Computed values

* transition state 3 in the aqueous-phase Ta–O scission of the Ta2O5 model cluster TaO(OH)2-OTaO(OH)2 by H3PO4, no further explicit waters, etchant at 1 mol/L, a path on which the metal first binds the new group; at this point: Ta-O breaks: B3LYP-D4/C-PCM Ta-O bond distance (bond to the leaving group) 2.989 Å, modulus of the imaginary frequency ωi 87 cm⁻¹